First-principles data

reaction MoO2Cl2* + SiCl3* → MoO2Cl* + SiCl4* on Mo/Si-terminated tetragonal MoSi2(110) / rev-vdW-DF2 / TS Mo···Cl distance (bond cleavage): 3.67 Å / forming Cl-Si bond distance at the TS: 3.26 Å / TS imaginary mode frequency with a frozen slab (absolute value): 46 cm⁻¹ / net Bader charge of the adsorbate at the transition state: -1.86 e / zero-point vibrational energy correction to the forward reaction barrier: -0.01 eV
the reaction MoCl* + H* → Mo* + HCl* on Mo(111) / rev-vdW-DF2 (remark: freeing the products takes more than this barrier; the saddle is mainly another motion than the bond's breaking; a reactant or product has no intact minimum) / TS Mo···Cl distance (bond cleavage): 4.01 Å / forming Cl-H bond distance at the TS: 1.31 Å / TS imaginary mode frequency with a frozen slab (absolute value): 157 cm⁻¹ / net Bader charge of the adsorbate at the transition state: -0.22 e / zero-point vibrational energy correction to the forward reaction barrier: 0.00 eV